At the r²SCAN level, YLuSc2Ta4O16 [C2] shows a crystal density of 7.964 g/cm3, a mean NN distance of 1.954 Å, a lattice parameter along the a axis of 7.541 Å, a b lattice parameter of 10.75 Å, a cell parameter along the c axis of 6.864 Å and a lattice angle β of the conventional cell of 92.21 deg. At the SCAN+rVV10 level, a (010) slab of Ti5Sb [Cmmm] (d_slab = 6.5 Å) shows a workfunction of 4.64 eV. According to HSE06, Y replacing Eu in InPt4Eu [F-43m] (1/4 substitution) (remark: doubtful: it includes the strain energy of another functional's geometry) has an energy of substitution of -1.14 eV. At the B3PW91 level, ScBiSb2S6 [Cm] shows a theoretical energy gap of 1.67 eV. At the HSE06 level, a (100) slab of MnCs2F2Cl4 [I4/mmm] (d_slab = 3.4 Å) shows a γ_surf of 0.13 J m-2. At the r²SCAN level, Co replacing Ga in GaInO3 II (1/8 substitution) shows a lattice parameter along the a axis of 3.321 Å, a cell parameter along the c axis of 12.06 Å, a mean dopant-site bond length (CN = 5) of 1.947 Å and a change in cell volume per atom of 0.133 %. According to GGA-PBEsol, a (001) slab of Ir6MnTi5 [P2/m] (d_slab = 6.6 Å) (remark: not the ground state) has a γ_surf of 2.27 J m-2. At the r²SCAN level, Mg replacing In (site 3 of 4) in AlIn2P3 [P3m1] (1/16 substitution) (remark: doubtful: the moment doesn't fit the electron count, so bands are partly filled on this k-mesh) shows a total magnetization of the cell of 0.556 μ_B and a maximum atom-resolved spin moment of 0.062 μ_B.